crystal  symmetry  system  functional  remark  result
Ge  -  Al_Ge-Ga_Ge pair, net spin 1 μB at charge -1 and 0 μB at charge -2  DD-r2SCAN + one-dimensional multiphonon theory with HSE06 coupling  the pair isn't bound at some charges; from an extrapolated curve; other routes probably dominate; such values missed their lab check badly, and real capture can be far faster  hole-capture cross section of the -2 charge state at 300 K, direct multiphonon process 3.4e-16 cm²
clean InAs(001) beta2(2x4)  -  reaction In(CH3)3(g) → In(CH3)2* + CH3* (dissociative adsorption) at the two atoms of one dimer (bare As and bare As), the dimer is a top one, 2.96 nm² cell  r2SCAN+rVV10  not checked against measurements  adsorption energy before reaction (negative if bound) -0.78 eV; product energy referenced to the separated reactants -1.64 eV
CH2CCHCO* on Al/Ru-terminated RuAl(110)  -  -  rev-vdW-DF2  -  C–O bond length in the adsorbate 1.34 Å
SiCl3OCH3 on the Si-terminated ZrSi2(021) surface (axes c < a < b)  -  -  optB88-vdW//rev-vdW-DF2  the same calculation in rev-vdW-DF2 missed its lab check on binding energies; an adsorbed state has a lower form, perhaps behind a barrier  harmonic ΔG_ads at 200 °C, 10 Pa 0.71 eV; harmonic ΔG_ads at 300 °C, 10 Pa 0.97 eV; harmonic ΔG_ads at 400 °C, 10 Pa 1.22 eV
HfSi2  Cmcm  free-standing 1.89 nm thick (110) film, 32 atomic layers, both faces Si-terminated and cut 0.38 Å above the next Si layer, 300 K, current along [1-10]  PBEsol on rescaled r2SCAN geometries  not checked against measurements  ballistic conductance per unit width 4.53 G₀/nm; area-normalized ballistic conductance 0.186 ×10¹⁵ S/m²; ballistic conductance per unit area relative to bulk 0.721; fraction of bulk conductivity at the same constant scattering time 0.418
WC  P-6m2  Ga migration by the vacancy mechanism, on C's site, paired with a vacancy of C, rich limits set by the pure elements or spontaneous vacancies, ignoring other compounds  DFT (r2SCAN)  this method missed its lab check; diffusion in real samples may be far faster  diffusion activation energy at the equilibrium vacancy concentration under W-rich conditions 5.28 eV; diffusion activation energy at the equilibrium vacancy concentration under C-rich conditions 5.74 eV
cubic Y2O3  -  vanadium atom occupying an Y lattice site, charge +2, on the Y site with 6 O at 2.25 to 2.33 Å, atom: Y with 6 O at 2.21 to 2.54 Å, 4.0 Å from the defect  r2SCAN ΔSCF  such values missed their lab check, which had only other elements  Y 3d BE shift referenced to the same crystallographic site in the pristine host 0.72 eV; Y 3d XPS chemical shift vs. the mean of all yttrium sites in the defect-free crystal 0.70 eV; initial-state term of ΔE_B(Y 3d) (defective minus perfect crystal, same site) 0.76 eV; final-state relaxation contribution to the Y 3d BE shift from the perfect-lattice value at the same site -0.04 eV
third transition state in the aqueous cleavage of the Si-N bond of Si(NHSiH3)F2-NHSiH3 (a cluster model of silicon nitride) by F⁻ with NH4⁺  -  3 further explicit waters, etchant at 1 mol/L, its parts already together, associative path; at this point: Si-O forms  B3LYP-D4/C-PCM  -  interatomic distance r(Si-N) for the bond to the departing group 1.917 Å; absolute value of the imaginary frequency 66 cm⁻¹; internuclear distance of the nascent Si–O bond 2.715 Å; entering group–reaction centre–leaving group angle 72 °